Calculated properties

1. NaCl-type yttrium monotelluride: r2SCAN+rVV10 intermediate-to-maximum principal plasma frequency ratio 1, planar-surface αs 41 %, visible light transmittance of a film 10 nm thick 77 %, −ε1/ε2 at 633 nm 0.81, optical reflectivity at a wavelength of 633 nm 48 %, polarization-dependent reflectance difference (633 nm) 0 points
2. rhombohedral ordered Sn0.125Ge0.25Si0.625 (R-3m, No. 166), temperature: 300: Boltzmann equation in the hybrid HSE06 (remark: k-mesh untested) lattice thermal conductivity anisotropy κ_max/κ_min at 300 K (HSE06) 2.6
3. tetragonal Cu2TiO4 (P4122, No. 91): a learned potential, on a structure that the potential relaxed and DFT didn't MLIP-relaxed volume (no DFT relaxation) 10.43 Å³ per atom, energy of formation ΔEf from a machine-learned interatomic potential at the geometry optimized with that potential rather than DFT -1.739 eV per atom, ΔE_MLIP vs. competing phases (MLIP-relaxed, not DFT-relaxed) 97 meV/atom
4. MgZnO2 (P-4m2): r2SCAN meta-GGA calculated band gap Eg 2.52 eV [experiment: Mg0.5Zn0.5O (alloy): band gap = 4.5 eV (film)]
5. cubic Ga4Si3P4N12 (P-43n, No. 218): first-order quasi-harmonic phonons in HSE06 (with r2SCAN's k-mesh correction) HSE06 maximum directional coefficient of thermal expansion at 300 K 2.1 ×10⁻⁶ K⁻¹, largest absolute linear thermal expansion coefficient at 300 K (HSE06) 2.1 ×10⁻⁶ K⁻¹
6. rhombohedral arsenic trisulfide (R-3m, No. 166): r2SCAN+rVV10 calculated band gap Eg 0.94 eV [experiment: As2S3 (amorphous): band gap = 2.4 eV]
7. orthorhombic YBeGe2 (Cmcm, No. 63): r2SCAN+rVV10 current spin polarization P (majority minus minority) 0.00 %, rms electron velocity at the Fermi level 8.69 10⁵ m/s, minimum plasma frequency over all directions 2.30 eV, resistivity–MFP product 14.8 10⁻¹⁶ Ω m², minimum ρλ over the transport axes 8.0 10⁻¹⁶ Ω m², ρ0λ along the worst transport axis 58.1 10⁻¹⁶ Ω m²
8. rhombohedral Sc7As5Te2 (R-3m, No. 166): DFT (PBEsol) total magnetic moment per atom 0.00 μB per atom
9. lenaite (silver iron sulfide): HSE06 hybrid DFT birefringence Δn (λ = 248 nm, HSE06 bands) 0.085, HSE06 refractive index at 248 nm 1.59
10. monoclinic Bi4Ni2O9 (P21/c, No. 14): r2SCAN+U mass density 9.43 g cm⁻³, energy relative to competing phases 45 meV/atom
11. orthorhombic ScInMoO6 (Pnc2, No. 30): HSE06 hybrid DFT calculated band gap Eg 3.24 eV
12. Dy5Ga2Sn9 (Immm), (105) surface: r2SCAN meta-GGA vacuum work function 4.12 eV